First-principles data

At the rVV10 level, Cd2SSe (Amm2) shows a formation energy per atom of -0.44 eV atom⁻¹.
According to PBE, NaAg2SbS4 (I-42m) (under 4 GPa pressure) has an a-axis length of 6.198 angstrom, a c of 9.863 angstrom, a D_calc of 4.284 g/cm^3, an average nearest-neighbor distance ⟨dNN⟩ of 2.441 angstrom, a d_min(Ag–first shell) of 2.494 angstrom and a longest Ag–neighbour distance in the first coordination sphere of 2.494 angstrom.
According to PBEsol, ordered Hf0.5Ti0.5O2 (C2/m) has an atomic volume of 12.5 A^3/atom.
At the PBEsol level, CoPdNi2 (C2/m) (-1% uniaxial strain along [100]) shows a magnetization M of 0.85 μB per atom.
At the vdW-DF-C09 level, Zn3In2 (R-3m) shows a DOS within ~0.2 eV of EF of 0.268 states/eV per atom.
According to GW (G0W0@PBE), In3P2As (P3m1) (-1.5% biaxial strain in the (0001) plane) has a theoretical bandgap of 0.86 eV.
At the PET-OMAD-S (machine-learned potential) level, ordered HgS0.25Se0.5Te0.25 (Cm) shows a lowest q = 0 optical phonon frequency ν_opt (minus sign if imaginary) of 11.49 cm-1.
At the PBEsol level, Hf2ZrNbO8 (Pmm2) (+1.6% biaxial strain in the (001) plane) shows an atomic volume of 11.1 A^3/atom.
According to GFN1-xTB (tight binding), In6PAs5 (P3m1) (+2.4% biaxial (0001) strain at constant perpendicular cell length) has a strain energy per atom of 11.67 meV per atom and a mean in-plane stress σ∥ (positive = tensile) of 2.658 GPa.
At the PBE level, Hf3Cu4Ge2 (P-62m) shows an atomic volume of 15.8 A^3/atom.
According to LDA, ordered AlP0.25As0.75 (I-42m) has a theoretical direct band gap of 1.325 eV.
According to MACE-MPA-0 (machine-learned potential), Li2Zn2GaSb (R3m) has a lowest q = 0 optical phonon frequency ν_opt (minus sign if imaginary) of -35.76 cm-1.
According to PBEsol, ordered Mg0.5Zn0.5Te (P3m1) has a formation energy per atom of -0.59 eV atom⁻¹.
At the PET-OMAD-S (machine-learned potential) level, ordered Sr0.5Ca0.5Zr0.5Ti0.5O3 (P-42c) (uniaxial [001] strain of +2%, laterally clamped) shows a strain energy per atom of 5.156 meV per atom and a tension-positive uniaxial stress of 6.462 GPa.
At the LDA level, HfZrTi4N6 (C2/m) shows a DOS within ~0.4 eV of EF of 0.403 states/eV per atom.
According to GFN1-xTB (tight binding), ordered In0.875Al0.125N (Cm) has a Debye characteristic temperature from elastic data of 298.3 K.
According to PET-OMat-S (machine-learned potential), Hf3NbO8 (P-4m2) (+2% (001) biaxial strain) has a strain energy per atom of 14.78 meV per atom and a mean in-plane stress σ∥ (positive = tensile) of 10.30 GPa.
According to PBE+U, Cs2Fe4Zn2O7 (P42/mnm) has a maximum atom-resolved spin moment of 3.690 Bohr magnetons.
According to MACE-MPA-0 (machine-learned potential), ordered W0.25Mo0.75Ru (P-6m2) has a formation energy per atom of 0.08 eV atom⁻¹.
At the PBE+D3(BJ) level, VPt2Se4Te2 (P-3m1) (-2% biaxial strain in the (0001) plane) shows an a-axis length of 3.734 angstrom, a c of 16.05 angstrom, a D_calc of 8.673 g/cm^3, an average nearest-neighbor distance ⟨dNN⟩ of 2.566 angstrom, a d_min(Te–first shell) of 2.618 angstrom and a longest Te–neighbour distance in the first coordination sphere of 2.618 angstrom.
At the LDA level, Nb5As6 (P6_3/mcm) shows a DOS within ~0.4 eV of EF of 0.617 states/eV per atom.
According to PET-OMAD-S (machine-learned potential), TaTi3Si4 (Pmmm) has a formation energy per atom of -0.54 eV atom⁻¹.
At the HSE06 level, a 2D slab of CrMoO6 (biaxial in-plane strain ε = +0.5%) (remark: doubtful) shows a valence band maximum below the vacuum level of 9.86 eV.
At the PBEsol level, Bi2GaInS6 (P-6m2) (-1.5% uniaxial strain along [0001]) shows an a-axis length of 4.275 angstrom, a c of 15.32 angstrom, a D_calc of 5.443 g/cm^3, an average nearest-neighbor distance ⟨dNN⟩ of 2.530 angstrom, a d_min(In–first shell) of 2.468 angstrom and a longest In–neighbour distance in the first coordination sphere of 2.597 angstrom.